Calculated properties

Task: estimate the PBE0-D3(BJ) result for the gas-phase reaction Be(NEtMe)2 → Be(NHMe)(NEtMe) + C2H4 (remark: not checked against measurements).
Answer: reaction enthalpy change, ΔH_rxn (298 K) 96.8 kJ/mol and entropy of reaction at 298 K and 1 bar 174 J/(mol K)

Q: What does harmonic transition-state theory on r2SCAN+rVV10//rev-vdW-DF2 give for the surface step SiH3I(ads) → SiH2I(ads) + H(ads) on CsCl-structured RuSi(110) with mixed Ru/Si termination (remark: the same calculation in rev-vdW-DF2 missed its lab check on barriers; a pose with a barely broken bond is lower; it probably has a faster way to split)?
A: The log10 of the forward rate constant in s⁻¹ at 200 °C is 9.7, the log10 of the forward rate constant in s⁻¹ at 300 °C is 10.3 and the log10 of the forward rate constant in s⁻¹ at 400 °C is 10.8.

Q: What does r2SCAN on r2SCAN+rVV10 geometries give for a C atom (in C3H7Cl2Si; bonded to 2 H, C and Si) of reacted Si(nPr)Cl3 (split into C3H7Cl2Si (on Ti) and Cl (on Ti)) on clean TiN(100) slab (coverage 0.86 per nm²) (remark: other products may be lower)?
A: The Bader effective charge of carbon in the ground state is -0.59 e.

Task: estimate the RPBE + harmonic transition-state theory on rescaled r2SCAN geometries and vibrations result for S hopping between interstitial positions in Pd [Fm-3m, No. 225] (under 1 bar of S2, as if the solution stayed dilute and no compound formed) (remark: not checked against measurements; run without spin, though r2SCAN would give the crystal moments).
Answer: log10 P (permeability in atoms/m/s, T = 100 °C) 5.7, log10 P (permeability in atoms/m/s, T = 400 °C) 10.9 and log10 P (permeability in atoms/m/s, T = 800 °C) 13.4

Task: estimate the RPBE ΔSCF on r2SCAN+rVV10 geometries result for a surface Mo atom (bonded to H and 10 Mo; level with the adsorbate-free surface's top heavy atom; one of 2 alike) beside the adsorbed product of the step Me* → CH2* + H* (earlier: Me is adsorbed alone) on bare Mo(110) slab (coverage 0.89 per nm²) (remark: the product may have lower forms).
Answer: binding energy of the Mo 3d5/2 photoemission line (zero at the Fermi level, calibrated using one measured line) 227.72 eV and ΔE_B(Mo 3d5/2) relative to the substrate line -0.17 eV

Q: What does r2SCAN meta-GGA give for interfacial Nb in the Cu(111)/Si3N4(0001) coincidence interface (beta polymorph of Si3N4) (substituting on the most compressed Cu site, one solute atom per 0.50 nm², matched at 9:1 surface cells, rotated by 0°, Si3N4 strained by -0.3% and -0.3%) (remark: not checked against measurements; an idealized interface, with no sites tried inside the Si3N4)?
A: The segregation energy from substitutional solution in bulk copper (negative when the solute is bound) is 0.21 eV.

Task: estimate the r2SCAN meta-GGA result for Mg segregated at the Σ3 (112)[1-10] symmetric tilt grain boundary in fcc Al (one solute atom per 0.78 nm²) (remark: not checked against measurements).
Answer: E(solute at its as-cleaved free-surface site) − E(solute on a substitutional site in bulk Al) -0.21 eV

Q: What does harmonic transition-state theory on r2SCAN+rVV10//rev-vdW-DF2 give for dissociation of adsorbed H2 into 2 H adatoms on the Al-terminated Al3Ta(110) surface (remark: the same calculation in rev-vdW-DF2 missed its lab check on barriers)?
A: The log10 of the forward rate constant in s⁻¹ at 200 °C is 0.1, the log10 of the forward rate constant in s⁻¹ at 300 °C is 1.8, the log10 of the forward rate constant in s⁻¹ at 400 °C is 3.0, the log10 k_b (s⁻¹ per site, unit coverages) at 300 °C is 6.0 and the log10 of the reaction probability per incident gas molecule at 300 °C is -9.8.

Q: What does DFT (PBEsol) give for a suspended 0.61 nm diameter [110]-oriented nanowire of Co [Fm-3m, No. 225] (7 atoms per repeat, 300 K, current along the wire) (remark: not checked against measurements; a lower magnetic state may have been missed)?
A: The conductance in the ballistic limit is 7.84 G₀, the specific ballistic conductance G_b/A is 2.05 ×10¹⁵ S/m², the (G_bal/A)/(G_bal/A)_bulk is 1.23, the σ/σ_bulk in the constant relaxation time approximation with τ = τ_bulk is 1.10 and the ratio of majority-spin to total ballistic conductance is 37 %.

Q: What does rev-vdW-DF2 give for the reaction Ru(C2H5)Cp(CO)2* → Ru(C2H4)Cp(CO)2* + H* on Ru(0001) precovered with 5.0 C2H5 per nm² (1.59 nm² cell) (remark: this method missed its lab check on clean surfaces' barriers; the layer rearranges into a higher form than its reference, and a lower one may exist; the search may have missed a lower arrangement of the layer)?
A: The transition-state energy relative to the adsorbed reactant is 1.12 eV and the energy of the activated complex relative to the reactant in the gas phase is -0.01 eV.

Task: estimate the scalar-relativistic Hartree-Fock result for the Al + Ca system (two neutral atoms in free space) (lowest electronic state found, head-on collision, by centre-of-mass energy) (remark: not checked against measurements).
Answer: distance of closest approach r_0 at E = 1 eV 2.379 angstrom, distance of closest approach r_0 at E = 3 eV 2.053 angstrom, distance of closest approach r_0 at E = 10 eV 1.625 angstrom, distance of closest approach r_0 at E = 30 eV 1.273 angstrom, distance of closest approach r_0 at E = 100 eV 0.949 angstrom and distance of closest approach r_0 at E = 300 eV 0.650 angstrom

Task: estimate the HSE06 hybrid DFT result for B on C's site next to B on C's site in C [Fd-3m] (in its lowest form at each charge).
Answer: P_min (q = 0), lowest principal value of the elastic dipole tensor P_ij (P > 0 for expansion) 7.5 eV, intermediate eigenvalue of the elastic dipole tensor in charge state 0 (positive for lattice expansion) 15.3 eV and P_1 in the 0 charge state (elastic dipole principal values ordered P_1 ≥ P_2 ≥ P_3, positive for dilatation of the crystal) 15.3 eV

Task: estimate the rev-vdW-DF2 result for surface-bound MoO2(HCl)(NH2) on (001)-oriented, Mo/N-terminated beta-phase Mo2N (remark: a bond is so stretched that an adsorbate may be little more than its pieces; some starts fell apart, so it may be short-lived).
Answer: max. Mo-O bond length (adsorbate) 1.86 angstrom

Task: estimate the r2SCAN+rVV10 result for zinc blende ZnO with uncompensated vacancies on 6.25% of the O sites (stress-free, Zn48O45 cell).
Answer: average QTAIM atomic charge of Zn 1.20 e and average QTAIM atomic charge of O -1.28 e

Task: estimate the r2SCAN+rVV10 result for Gd-substituted wurtzite AlN (16.7% cation-site substitution) ((0001) film at +1% biaxial strain, one quasi-random Al40Gd8N48 cell, uniform polarization reversal through the layered hexagonal structure).
Answer: half of the polarisation reversal 2P_s along the c-axis 116.4 μC cm⁻², mean anion displacement relative to the cations 1.127 angstrom and average dynamical charge per anion along the switching path -3.00 e

Task: estimate the r2SCAN-D4//ωB97X-D3(BJ) result for the reaction FeF(CO)2(g) → Fe(CO)2(g) + F(g) (remark: not checked against measurements; the double hybrid and the other functionals disagree; a ground state's spin is unsure).
Answer: dissociation energy at 0 K 5.26 eV